Calculated properties

Q: What does DFT-r2SCAN give for the metal-to-metal interface of fcc Rh(111) with an interfacial O dose of 28.4 × 10¹⁴ at/cm² (listed from the bottom up, close-packed rows parallel, the two leads twinned) (remark: this method missed its lab check; an idealized interface; the parted faces rebuild; it has moments that may be an artifact)?
A: The work of separation for the easiest cleavage plane is 1.37 J/m^2.

Q: What does DFT-r2SCAN give for an O atom (neighbours In at 2.09 Å (which has 5 O), In at 2.15 Å (7 O), Zn at 2.17 Å (5 O), In at 2.18 Å (5 O)) in amorphous In-Ga-Zn oxide (In:Ga:Zn = 3:1:2) (defect-free, quenched sample 7) (remark: not checked against measurements; a learned potential made the glass)?
A: The initial-state O 1s binding energy relative to the average for oxygen in the defect-free film is 0.10 eV.

Q: What does rev-vdW-DF2 give for Mg in place of one Al atom 4.7 Å below the Al(111) surface?
A: The Mg height above the topmost atoms of the clean surface is -4.71 angstrom, the deviation of the magnesium atom from the regular lattice position is 0.01 angstrom, the nearest-neighbor Mg–Al distance is 2.87 angstrom, the Bader charge on Mg is 1.44 e and the maximal displacement magnitude among host atoms is 0.06 angstrom.

Task: estimate the DD-RSH-CAM result for boron on the indium site (BIn) in ZnInGaO₄ (R3m, no. 160) (remark: the carriers may be the host's own; a charge may not be stable; the host's gap may be too wide).
Answer: charge-state transition level (2+/0) referenced to the VBM 1.92 eV and charge-state transition level (2+/0) under the CBM 2.54 eV

Q: What does r²SCAN+rVV10 on rescaled rev-vdW-DF2 geometries give for a single tantalum solute atom on a substitutional site 1.4 Å below the (100) surface of molybdenum (remark: the same calculation in rev-vdW-DF2 missed its lab check on pure metals)?
A: The ΔE_sub (Ta from Ta(s), Mo to Mo(s)) is -0.32 eV and the segregation energy relative to the equivalent site 4.6 Å below the surface (negative if this site is favored) is 0.03 eV.

Q: What does rev-vdW-DF2 give for atomic hydrogen adsorbed on tungsten (110) (remark: this method missed its lab check)?
A: The formation energy w.r.t. H₂ gas is -0.73 eV.

Q: What does DFT-r2SCAN give for crystalline silicon (Fd-3m) with 7.7×10²⁰ cm⁻³ of aluminum impurities occupying 1.56% of the lattice sites (periodic array of neutral dopants, at the undoped r2SCAN lattice, no spin-orbit coupling) (remark: not checked against measurements)?
A: The dopant-induced VB edge shift (host-core reference) is 0.122 eV, the VBM spectral weight is 94 %, the Al character of the VBM is 3.2 %, the shift of the conduction band minimum on doping, referenced to the host atomic cores is 0.054 eV, the spectral weight retained by the conduction band edge is 99 % and the percentage contribution of aluminum to the conduction band minimum (CBM) is 0.9 %.

Q: What does transition-state theory on rev-vdW-DF2//r²SCAN+rVV10 (no better than guessing on published processes) give for the initial uptake of AsH3 with no inhibitor on Si(100)-(2×1):H with one H per dimer atom versus amorphous SiO₂ with 4.1 OH nm⁻² (precursor at 10 Pa) (remark: this method missed its lab check on sticking probabilities; first steps on ideal surfaces, not a film's selectivity; one patch of a glass that a learned potential made; the limits are for a further step that takes 1 s or no time; the slab has a lower form; this approach missed its lab check on selectivity)?
A: The decadic logarithm of the rate of uptake on H-terminated Si normalised to that on SiO₂ (lower bound, 400 °C) is 1.6, the decadic logarithm of the rate of uptake on H-terminated Si normalised to that on SiO₂ (lower bound, 500 °C) is 1.0, the decadic logarithm of the rate of uptake on H-terminated Si normalised to that on SiO₂ (lower bound, 600 °C) is 0.7, the log₁₀ of the H-terminated Si to SiO₂ uptake-rate ratio at 400 °C (upper limit) is 4.3, the log₁₀ of the H-terminated Si to SiO₂ uptake-rate ratio at 500 °C (upper limit) is 3.4 and the log₁₀ of the H-terminated Si to SiO₂ uptake-rate ratio at 600 °C (upper limit) is 2.8.